Simulation summary

Mg3PbZn2S6 (space group P1, No. 1), on the lattice of Mg3HgZn2S6; DFT (PBEsol); calculated minimum direct band gap 1.883 eV
W2Mo3Ni (space group Cm, No. 8); HSE06 hybrid DFT; formation energy 0.38 eV per atom